Calculated properties

- MgGaAlSe3Te (space group P1, triclinic), neutral Ga antisite on the Al site, 35-atom cell, from the pure elements: WC (remark: doubtful: it includes the strain energy of another functional's geometry) formation energy 0.62 eV
- FePt4Ni3 (space group I4/mmm, tetragonal), neutral Pt antisite on the Fe site, 32-atom cell, from the pure elements: SOGGA (remark: doubtful: it includes the strain energy of another functional's geometry) formation energy 0.62 eV
- Y6Si2PTe3 (space group C2/m, monoclinic), neutral Te-site vacancy (site 1 of 2), 36-atom cell, from the pure elements: DFT-PBEsol formation energy 3.82 eV
- Cd2Zn3S3Se2 (space group Cm), neutral S vacancy (next to 4 Zn), 30-atom cell, from the pure elements: optB88-vdW (remark: doubtful: it includes the strain energy of another functional's geometry) formation energy 3.64 eV
- SnSi3 (space group Cm), neutral Sn vacancy, 40-atom cell, Sn-rich: optPBE-vdW (remark: doubtful: it includes the strain energy of another functional's geometry) formation energy 1.36 eV
- In2STe2 (space group Fdd2, orthorhombic), neutral Te-site vacancy, 30-atom cell, from the pure elements: SevenNet-0 (machine-learned potential) formation energy 0.99 eV
- La6YAl (space group P4/mmm, tetragonal), neutral Al-site vacancy, 32-atom cell, from the pure elements: vdW-DF2 (remark: doubtful: it includes the strain energy of another functional's geometry) formation energy 2.18 eV
- Cd5Zn2S6Se (space group R3m), neutral Zn-on-Cd antisite (site 3 of 5), 42-atom cell, from the pure elements: r²SCAN+rVV10 (remark: doubtful: it includes the strain energy of another functional's geometry) formation energy -0.27 eV
- AuAg5Te8 (space group I-4, tetragonal), neutral Au antisite on the Ag site (next to 4 Te), 28-atom cell, from the pure elements: PET-OMat-S+D3(BJ) (machine-learned potential) formation energy 0.17 eV
- Hf6Si2P (space group P31m), neutral Si-on-P antisite, 54-atom cell, from the pure elements: DFT-PBEsol formation energy 1.12 eV
- Ba4Bi2O (space group P21/m, monoclinic), neutral O-site vacancy, 28-atom cell, from the pure elements: r²SCAN+D3(BJ) formation energy 6.18 eV
- Sc2In2GaN5 (space group R-3m, rhombohedral), neutral In-site vacancy, 30-atom cell, from the pure elements: PET-OMat-S (machine-learned potential) formation energy 3.79 eV
- Ag3Te (space group Pm-3m, cubic), neutral Te-site vacancy, 32-atom cell, Ag-rich: PET-MAD-S 1.6 (machine-learned potential) formation energy 1.34 eV
- CsCu4S3 (space group P4/mmm), neutral Cu vacancy, 32-atom cell, from the pure elements: DFT (r2SCAN) formation energy 0.34 eV
- In7GaP6As2 (space group Pm, monoclinic), neutral As-site vacancy (next to 2 Ga and 2 In), 32-atom cell, from the pure elements: MACE-MPA-0 (machine-learned potential) formation energy 2.28 eV
- Zr3Pd5 (space group P4/mmm, tetragonal), neutral Zr antisite on the Pd site (site 2 of 3), 32-atom cell, Zr-rich: DFT (LDA) (remark: doubtful: it includes the strain energy of another functional's geometry) formation energy 0.62 eV